First-principles data

| compound | case | functional | remark | result |
|---|---|---|---|---|
| amorphous InGaZnO4 of low density (4.75 g/cm³) | O atom (neighbours Ga at 1.85 Å (which has 4 O), Zn at 1.99 Å (4 O), In at 2.07 Å (5 O)), defect-free, quenched sample 4, 1 eV broadening, energy scale calibrated to ZnO's measured peak | r²SCAN with a full core hole | such values missed their lab check; a learned potential made the glass | onset of the O K-edge absorption (where the cross-section reaches 0.25 Mb) 531.71 eV; centroid of the O K-edge absorption (over 528 to 548 eV) 538.64 eV; peak energy of the O K-edge absorption (1st of 3 peaks) 533.4 eV; peak energy of the O K-edge absorption (2nd of 3 peaks) 535.9 eV; peak energy of the O K-edge absorption (3rd of 3 peaks) 539.3 eV |
| a-InGaZnO (In:Ga:Zn = 5:1:6) | O atom (neighbours Ga at 1.88 Å (which has 4 O), Zn at 2.02 Å (4 O), In at 2.15 Å (6 O), Zn at 2.19 Å (5 O)), defect-free, quenched sample 2, 1 eV broadening, energy scale calibrated to ZnO's measured peak | r²SCAN with a full core hole | such values missed their lab check; a learned potential made the glass | onset of the O K-edge absorption (where the cross-section reaches 0.25 Mb) 532.32 eV; centroid of the O K-edge absorption (over 528 to 548 eV) 538.36 eV; peak energy of the O K-edge absorption (1st of 2 peaks) 535.0 eV; peak energy of the O K-edge absorption (2nd of 2 peaks) 538.7 eV |
| a-InGaZnO (In:Ga:Zn = 1:3:6) | O atom (neighbours Ga at 1.87 Å (which has 4 O), Zn at 1.96 Å (4 O), In at 2.17 Å (6 O), Zn at 2.24 Å (5 O)), defect-free, quenched sample 3, 1 eV broadening, energy scale calibrated to ZnO's measured peak | r²SCAN with half a core hole | such values missed their lab check; a learned potential made the glass | onset of the O K-edge absorption (where the cross-section reaches 0.25 Mb) 532.04 eV; centroid of the O K-edge absorption (over 528 to 548 eV) 539.04 eV; peak energy of the O K-edge absorption (1st of 2 peaks) 534.7 eV; peak energy of the O K-edge absorption (2nd of 2 peaks) 539.1 eV |
| amorphous In-Zn mixed oxide with a molar In-to-Zn ratio of 1:1 | O atom (neighbours Zn at 1.95 Å (which has 4 O), Zn at 2.04 Å (4 O), In at 2.21 Å (5 O), In at 2.23 Å (6 O)), defect-free, quenched sample 3, 1 eV broadening, energy scale calibrated to ZnO's measured peak | r²SCAN with half a core hole | such values missed their lab check; a learned potential made the glass | onset of the O K-edge absorption (where the cross-section reaches 0.25 Mb) 531.65 eV; centroid of the O K-edge absorption (over 528 to 548 eV) 538.57 eV; peak energy of the O K-edge absorption (1st of 3 peaks) 533.7 eV; peak energy of the O K-edge absorption (2nd of 3 peaks) 537.3 eV; peak energy of the O K-edge absorption (3rd of 3 peaks) 546.1 eV |
| a-InGaZnO (In:Ga:Zn = 2:1:1) | O atom (neighbours Ga at 1.80 Å (which has 4 O), Ga at 1.81 Å (4 O), In at 2.60 Å (6 O)), defect-free, quenched sample 2, 1 eV broadening, energy scale calibrated to ZnO's measured peak | LAK with a full core hole on r²SCAN geometries | such values missed their lab check; a learned potential made the glass | onset of the O K-edge absorption (where the cross-section reaches 0.25 Mb) 531.95 eV; centroid of the O K-edge absorption (over 528 to 548 eV) 538.75 eV; peak energy of the O K-edge absorption (1st of 3 peaks) 535.3 eV; peak energy of the O K-edge absorption (2nd of 3 peaks) 538.0 eV; peak energy of the O K-edge absorption (3rd of 3 peaks) 545.3 eV |